Calculated properties

SrPbTiSnO6 (R3m) was studied in GGA-PBE (remark: doubtful: the cell and its end members may not have kept one structure), where its formation energy referenced to the R3m phases of Pb2TiSnO6 and Sr2TiSnO6 equals 3.775 meV per atom.